Simulation summary

HSE predicts that Rb4AuBr3 in Cmmm has a density of 3.739 g/cm³, a mean distance to the nearest neighbour of 3.494 Å, a lattice constant a of 9.938 Å, a lattice constant b of 14.04 Å, a lattice constant c of 4.955 Å and a mean distance from the Rb site to its 6 nearest neighbours of 3.509 Å.

PET-OMat-S (machine-learned potential) gives ZrHfSi in P4/nmm (keeping the HfTiSi lattice) (remark: without LO-TO splitting) a highest zone-center phonon of 386 cm⁻¹.

rev-vdW-DF2 gives BiSnAu in F-43m (remark: doubtful) a density of states within about 0.2 eV of the Fermi level of 0.407 states/eV per atom.

PET-MAD-S 1.6 (machine-learned potential) predicts that Ca3PdAg2 in P4/mmm has a shear modulus (Hill average) of 19.04 GPa, a Young's modulus (Hill average) of 50.49 GPa, an elastic constant C11 of 72.47 GPa, an elastic constant C12 of 36.78 GPa, an elastic constant C13 of 37.89 GPa and an elastic constant C33 of 66.00 GPa.

BLYP predicts that CdO in Fm-3m has a density of states within about 0.2 eV of the Fermi level of 0.296 states/eV per atom and a mean Fermi velocity of 2.128 10⁵ m/s.

PET-OMAD-S (machine-learned potential) gives ZrPtPd2 in P4/mmm a bulk modulus of 192 GPa.

GGA-PBEsol predicts that Nb2TaC3 in P4/nmm (remark: without LO-TO splitting) has a highest zone-center phonon of 625 cm⁻¹.

TPSS gives InHg2AgSe3S in Cm (remark: doubtful: it includes the strain energy of another functional's geometry) an energy of mixing from AgHg2InS4 and AgHg2InSe4 in the Cm structure of 7.627 meV/atom.

r2SCAN+SOC gives PdNb2Si2 in Immm a calculated band gap of 0.00 eV.

r²SCAN gives SnIn2I4 in C2/m (under 2 GPa) a calculated band gap of 0.68 eV.

HSE predicts that RuCu3 in Cmmm has a volume of 12.4 Å³ per atom.

HISS predicts that ScLaSe2 in R-3m has a density of states within about 0.2 eV of the Fermi level of 0.392 states/eV per atom and a mean Fermi velocity of 6.847 10⁵ m/s.

r²SCAN predicts that BaLa2Se4 in Fd-3m has a formation energy of -2.28 eV per atom.

BLYP predicts that Al3CuRu2 in Pm (keeping the Ag2CuAl3 lattice) has a density of states within about 0.2 eV of the Fermi level of 0.799 states/eV per atom.

rVV10 gives ε-Hf3N2 a volume of 14.3 Å³ per atom.

BLYP predicts that Sn2Cu2Ca in C2/m has a formation energy of -0.27 eV per atom.

HSE gives NiIr in Pmmn (keeping the IrRh lattice) a density of states within about 0.2 eV of the Fermi level of 0.717 states/eV per atom and a mean Fermi velocity of 3.981 10⁵ m/s.

GFN1-xTB (tight binding) gives GaPd7 in Fm-3m a volume of 15.4 Å³ per atom.

HSE predicts that AuYP in P-6m2 has a volume of 19.9 Å³ per atom.

WC gives WTa2HfO10 in P4mm a calculated band gap of 1.71 eV.

rVV10 gives SnHf2S2Se4 in P3m1 (-2% axial strain in the [11-20] direction) a volume of 24.9 Å³ per atom.

GGA-PBEsol gives BiPbO2F in P21/m (-0.75% axial strain in the [001] direction) a volume of 18.1 Å³ per atom.

vdW-DF2 predicts that Mo2RuRh3Si2 in I4mm (-2.4% uniaxial strain along [110], other dimensions held) has a density of states within about 0.2 eV of the Fermi level of 0.461 states/eV per atom.

GGA-PBEsol gives Sn4Cr in Im-3m a formation energy of 0.13 eV per atom.

r2SCAN+D3(BJ) predicts that beta-silver aluminate has a mean electronic relative permittivity of 3.867 and a long-wavelength refractive index (mean over directions) of 1.966.

SCAN+rVV10 predicts that lithium cyanamide in R-3m has a formation energy of -0.85 eV per atom.

GGA-PBEsol gives SnGe2SiO8 in C2/m a lowest optical phonon at the zone centre (negative if imaginary) of 154.0 cm⁻¹, a mean electronic relative permittivity of 4.285, a mean lattice thermal conductivity at 300 K of 16.70 W/(m K), a mean lattice thermal conductivity at 300 K with a single isotope of each element of 17.17 W/(m K) and a long-wavelength refractive index (mean over directions) of 2.070.

MACE-MPA-0 (machine-learned potential) gives CaMg2Te3 in Immm a formation energy of -1.09 eV per atom.

PBEsol+D3(BJ) gives MgCdSeTe in I212121 an electron effective mass of 0.13 electron masses.

r²SCAN predicts that AuTi3N in Pm-3m ((001)-plane biaxial strain: +2%) has a calculated band gap of 0.00 eV.

r²SCAN predicts that CuPt2Y in P4/mmm (keeping the YPt2Pd lattice) has a resistivity times mean free path, ρλ (in the basal plane) of 23.49 10⁻¹⁶ Ω m² and a resistivity times mean free path, ρλ (along c) of 21.47 10⁻¹⁶ Ω m².

PET-OMAD-S (machine-learned potential) predicts that Ru2Nb2CN in Imm2 has a volume of 12.3 Å³ per atom.